Compound  Space group  System  Method  Result
MnPdNiGa  I-4m2  (100) facet, 5.7 Å film  PBEsol  DOS within ~0.2 eV of E_F 0.595 states/eV per atom; spin polarization P close to the Fermi level -19.97 %; max. atomic spin moment m_s 4.064 μB
Au6AgIn3  P21/m  (001) surface, 10.1 Å film  MS0  DOS within ~0.2 eV of E_F 0.307 states/eV per atom
Ni₂AgCu₅  Pmm2  (110) facet, 10.4 Å film  PBEsol  DOS within ~0.2 eV of E_F 0.583 states/eV per atom
BaPt₂Sb₂  C2/m  -  r²SCAN+rVV10+SOC  DOS within ~0.2 eV of E_F 0.525 states/eV per atom
CuNiO2  -  (100) film, about 7 Å thick (on the ordered crystal's own axes), with Na for the outermost Cu  BEEF-vdW  DOS within ~0.2 eV of E_F 0.530 states/eV per atom; spin polarization P close to the Fermi level -52.94 %; max. atomic spin moment m_s 0.353 μB
Zr₃TaC₂N₂  R-3m  -  PBEsol  DOS within ~0.2 eV of E_F 0.292 states/eV per atom; G_Hill 185.1 GPa; VRH Young's modulus 454.5 GPa; single-crystal elastic constant C11 513.1 GPa; single-crystal elastic constant C12 140.4 GPa; single-crystal elastic constant C13 178.9 GPa
Sc₄Rh₂NiGa  R-3m  (10-10) facet, 5.2 Å film  optB88-vdW  DOS within ~0.2 eV of E_F 0.815 states/eV per atom
NbMo₂  I4/mmm  -  MVS  DOS within ~0.2 eV of E_F 0.434 states/eV per atom; average Fermi velocity 8.035 10⁵ m/s
HfNiSi₂  P4/nmm  (100) facet, 14.6 Å film  PBEsol  DOS within ~0.2 eV of E_F 0.564 states/eV per atom
Ti5Nb  Amm2  (010) surface, 6.5 Å film  r²SCAN+D3(BJ)-ATM  DOS within ~0.2 eV of E_F 1.472 states/eV per atom
ZrNi₂Si₂  P4/nmm  (100) facet, 5.7 Å film  PBEsol  DOS within ~0.2 eV of E_F 0.615 states/eV per atom
TaSn₂  P6₄22  (0001) facet, 7.4 Å film  HSEsol+SOC  DOS within ~0.2 eV of E_F 0.637 states/eV per atom
SnTe₃  P4/nmm  (100) facet, 6.6 Å film  r²SCAN+SOC  DOS within ~0.2 eV of E_F 0.335 states/eV per atom
NbRuP  Pnma  (001) facet, 10.7 Å film  BEEF-vdW  DOS within ~0.2 eV of E_F 0.652 states/eV per atom
YCu₂Zn  Pnma  (100) facet, 6.8 Å film  HSE12+SOC  DOS within ~0.2 eV of E_F 0.367 states/eV per atom
IrB  -  (11-20) film, about 14 Å thick, with Ru for the outermost Ir  r2SCAN  DOS within ~0.2 eV of E_F 0.405 states/eV per atom